Crystal & Symmetry & Theory & Result \\
\hline
InAsO4·H2O & No. 2 & r²SCAN & principal component of the electric field gradient at the indium site 4.26 ×10²¹ V/m²; indium electric field gradient (EFG) asymmetry parameter 0.51; magnitude of the In quadrupole coupling constant 79.5 MHz; highest-frequency In NQR line 13.0 MHz; principal component of the electric field gradient at the arsenic site 4.34 ×10²¹ V/m²; arsenic electric field gradient (EFG) asymmetry parameter 0.69 \\
ScPd4Ag & C2/m & r²SCAN & ε′(633 nm) 4.0; dielectric loss factor ε″ at 633 nm wavelength 26 \\
Rh3IrZn & No. 12 & r²SCAN & V/N 14 Å^3/atom \\
Tl2GeBr2F2 & No. 139 & r²SCAN & formation energy relative to the convex hull 129 meV atom⁻¹; atomization energy per atom 3.17 eV/atom; density 6.58 g/cm3; ΔE_f with SOC -1.336 eV/atom \\
AgNiF2 & No. 166 & r2SCAN+U+rVV10 & E_form -1.4 eV/atom \\
FeScIrO6 & No. 163 & r2SCAN+U & principal component of the electric field gradient at the oxygen site 8.51 ×10²¹ V/m²; oxygen electric field gradient (EFG) asymmetry parameter 0.41; magnitude of the O quadrupole coupling constant 5.27 MHz; highest-frequency O NQR line 1.53 MHz \\
Ca4Pd2PtAg & No. 166 & r²SCAN & worst-axis resistivity scaling figure of merit ρ_0 × λ 22.0 ×10⁻¹⁶ Ω m² \\
LiZnRhF6 & No. 102 & HSE06 & theoretical VBM–CBM gap 4.3 eV \\
AgBi5S8 & No. 216 & r2SCAN+rVV10 & pressure derivative of the band gap -11.4 meV/GPa; theoretical ∂E_g/∂(ln V) 0.67 eV; theoretical logarithmic volume derivative of the minimum direct bandgap 0.21 eV; inverse volume compressibility 58.2 GPa \\
La3Rh9P2 & No. 164 & r²SCAN & magnetic moment per atom 0.1 μB per atom \\
CsLiHfSe3 & No. 11 & r2SCAN+rVV10 & energy offset between the first and second valence bands 0.00 eV \\
Bi4GeSe7 & No. 164 & HSE06+SOC & hole effective mass along the heaviest direction 0.78 m_0; effective hole mass for density of states calculations 0.22 m_0; N_v at 300 K 2.6e+18 per cm³ \\
KTlSc2S4 & No. 187 & r2SCAN+SOC & valence-band spin splitting 0.00 meV; conduction-band spin splitting 630 meV \\
CsPO2S & No. 2 & r2SCAN+rVV10 & energy offset between the first and second valence bands 0.00 eV \\
Zr2TaGe2 & No. 127 & r²SCAN & Zr 4d PDOS at E_F (states/eV/Zr atom) 0.44; Ta 5d PDOS at E_F (states/eV/Ta atom) 0.65; Ge 4s PDOS at E_F (states/eV/Ge atom) 0.005; Ge 4p PDOS at E_F (states/eV/Ge atom) 0.057 \\
PtGaSi & No. 129 & r²SCAN & modulus of elasticity in shear 21.0 GPa; modulus of elasticity 60.1 GPa; Poisson ratio (ν) 0.43; density 9.75 g/cm3; inverse volume compressibility 142 GPa; A^U 1.1 \\
C14H28Eu2N4O24 & P-1 & r2SCAN+rVV10 & magnetic moment per atom 0.0 μB per atom \\
SrCaAuSb & F-43m & r2SCAN+rVV10 & energy offset between the first and second valence bands 1.19 eV \\
C12H8CuN4O2 & No. 4 & r2SCAN+rVV10 & magnetic moment per atom 0.0 μB per atom \\
Mn2CoSi & No. 47 & r²SCAN & C11 177 GPa; C12 120 GPa; C13 75.9 GPa; C22 289 GPa; C23 30.4 GPa; C33 273 GPa \\
RbYb(SO4)2 & No. 13 & r²SCAN & spontaneous magnetization 0.068 T \\
KYGeS3 & No. 11 & HSE06 & theoretical VBM–CBM gap 1.7 eV \\
Mg2TiRh4Ga & No. 123 & r²SCAN & Ti 3d PDOS at E_F (states/eV/Ti atom) 0.29; Rh 4d PDOS at E_F (states/eV/Rh atom) 0.24; Ga 4s PDOS at E_F (states/eV/Ga atom) 0.012; Ga 4p PDOS at E_F (states/eV/Ga atom) 0.16 \\
orthorhombic CuS & Cmcm & r²SCAN & hyperbolic bandwidth 1.00 eV; interband ε_2 averaged over 800–2500 nm 4.0 \\
Mg2PdGa8 & No. 123 & r²SCAN & worst-axis resistivity scaling figure of merit ρ_0 × λ 11.7 ×10⁻¹⁶ Ω m² \\
Ba4FeTi2O10 & No. 64 & r2SCAN+U & V/N 15 Å^3/atom \\
PaSeBr & No. 59 & r2SCAN+rVV10 & maximum sphere-projected spin moment 1.03 Bohr magnetons \\
C5H8N4OS & No. 14 & r2SCAN+rVV10 & magnitude of the S quadrupole coupling constant 29.2 MHz; highest-frequency S NQR line 16.2 MHz \\
BaSrSb2As2 & No. 6 & r2SCAN+rVV10 & imaginary part of the dielectric constant due to interband transitions at 3 eV 8.6; imaginary part of the dielectric constant due to interband transitions at 5 eV 8.2 \\
LaCu4Al2 & I4/mmm & r²SCAN & ε′(633 nm) -0.53; dielectric loss factor ε″ at 633 nm wavelength 22 \\
Ti2OsPdSb2 & No. 122 & HSE06 & theoretical direct band gap 1.26 eV; theoretical band gap including spin-orbit coupling 1.10 eV; theoretical SOC-corrected minimum direct gap 1.20 eV \\
YPdPtZn & No. 160 & r²SCAN & hyperbolic bandwidth 0.00 eV; interband ε_2 averaged over 800–2500 nm 48 \\